DFT results

Q: What does r²SCAN give for Ti5ZrC3 (C2/m, #12)?
A: The modulus of rigidity is 106 GPa and the Young's modulus E is 267 GPa.

Q: What does HSE06+TS (on r2SCAN+rVV10's structures) give for Mn3Pb2O8 (C2/m, #12) (scheme: MBD-FI, parts: layers)?
A: The HSE06 exfoliation energy E_exf with TS dispersion correction is 39.07 meV/Å^2.

Q: What does HSE give for W2NdNaO8 (I-4, #82)?
A: The density is 6.77 g cm⁻³ and the signed distance to the hull of all other phases (positive above) is -18 meV/atom.

Q: What does r2SCAN+rVV10 give for RbHgI3 (P21/c)?
A: The modulus of rigidity is 5 GPa and the Young's modulus E is 12 GPa.

Task: estimate the r²SCAN result for AlCu2BTe4 (I-4, #82).
Answer: enthalpy of formation -0.14 eV/atom

Q: What does r²SCAN give for the (110) surface of TiRh4Be3 (P4/mmm)?
A: The surface energy σ is 2.61 J m-2.

Q: What does DD-r2SCANH with spin-orbit coupling give for AgNa3Se2 (Ibam, #72)?
A: The calculated band gap is 3.68 eV.

Q: What does an optimally tuned hybrid (PBE-based) give for Ti4Ag2O9 (C2/m, #12)?
A: The tuned short-range Fock exchange fraction α is 41.6 % and the spread Ω of the Wannier function used in the optimal tuning is 0.75 Å².

Task: estimate the RPBE result for the OsReTa2 (110) surface (Fm-3m, #225).
Answer: energy of hydrogen adsorption with the revised Perdew–Burke–Ernzerhof (RPBE) functional -0.875 eV

Q: What does the study of doping limits (r2SCAN, against HSE06's band edges) give for Ag2CdGeSe4 (I-4)?
A: The VBM-referenced Fermi energy at the hole-doping limit is 0.34 eV, the n-type Fermi-level limit below E_C is 0.01 eV and the max(n-type doping limit below CBM, p-type doping limit above VBM) is 0.34 eV.

Q: What does r²SCAN give for MnPd7 (Fm-3m)?
A: The atomic volume is 14.9 Å3/atom.

Task: estimate the r2SCAN+rVV10 result for Bi2SrTe4 (R-3m, #166) (remark: no self-trapped carrier was found).
Answer: hole self-trapping energy 0.00 eV

Task: estimate the HSE result for AlMgLa3SrO8 (Amm2, #38).
Answer: magnetic moment per atom 0.00 μB/atom

Q: What does r2SCANh give for Mo17NiN36 (R3m, #160)?
A: The enthalpy of formation is -0.29 eV/atom.

Q: What does r²SCAN give for interstitial F in alpha-Al2SrO4?
A: The binding energy of an extra fluorine atom to the host lattice is 1.11 eV, the lattice volume expansion due to a single fluorine interstitial is 2.7 Å³ and the change in total magnetic moment of the cell on adding one F atom is 1 Bohr magnetons.

Task: estimate the r2SCAN+rVV10 result for a neutral S vacancy in RbBiS2 (R-3m).
Answer: total magnetic moment difference (cell with one vacancy minus perfect cell) 0.00 Bohr magnetons

Q: What does r²SCAN give for Al4PdTi3 (P4/mmm, #123)?
A: The rms Fermi velocity is 3.92 10⁵ m/s, the plasma frequency along the a axis is 4.04 eV, the b-axis plasma frequency is 4.04 eV and the ω_p,c is 3.70 eV.

Task: estimate the r2SCAN+rVV10 result for SnK2Se3 (Cmce, #64).
Answer: magnetic moment per atom 0.00 μB/atom

Q: What does r²SCAN give for Ta2NaC3 (P-3m1, #164)?
A: The density is 9.29 g cm⁻³, the signed distance to the hull of all other phases (positive above) is 440 meV/atom, the energy of cohesion is 6.66 eV/atom and the total density of states (TDOS) at E_F is 0.45 per eV per atom.

Task: estimate the r²SCAN result for the Cd7MgCu16Si8S32 (100) surface (Cm, #8).
Answer: surface energy σ 0.25 J m-2

Task: estimate the r²SCAN result for CuHg2AlSe4 (I-4).
Answer: ion-clamped dielectric constant (r²SCAN) 11.91

Task: estimate the r2SCAN, harmonic result for Ti2Tl2O5 (C2/m, #12).
Answer: min ω_opt(Γ) (r2SCAN, < 0 if imaginary) 34 cm-1, highest zone-centre mode frequency from r²SCAN, neglecting LO–TO splitting 808 cm-1, r2SCAN minimum phonon frequency ω_min over cell-doubling modes (< 0 if imaginary) 20 cm-1, max. imag. phonon freq. (r2SCAN, listed as negative, 0 if none) 0 cm-1, ω_max (r2SCAN) 875 cm-1 and mode-averaged phonon frequency ω_avg from the r2SCAN meta-GGA 299 cm-1

Q: What does r2SCAN+rVV10 give for the chalcopyrite GaLiSe2 (110) surface?
A: The VBM depth below vacuum is 6.27 eV.

Q: What does RPBE give for the AlZn4Ni15 (115) surface (P4/mmm, #123)?
A: The adsorption energy of intact H2O (RPBE) is -0.13 eV.